Computed values

1. hydroxylated α-cristobalite SiO2(101) (single silanols, 4.9 OH/nm²), O atom (in C2H8GaHfO3; bonded to H, Hf and Ga) of the adsorbed product of the step Hf-O-H* + GaMe3 → Hf-O-GaMe2* + CH4 (earlier: HfCl4 binds at O-H and loses Cl as HCl, then H2O replaces the grafted group's Cl with OH, releasing HCl (three times)), adsorbed at an areal density of 0.61/nm²: r²SCAN+rVV10 (remark: the product may have lower forms) bond length O-H 0.96 Å, bond length O-Hf 2.03 Å, bond length O-Ga 2.12 Å, height above the adsorbate-free surface's top heavy atom 2.7 Å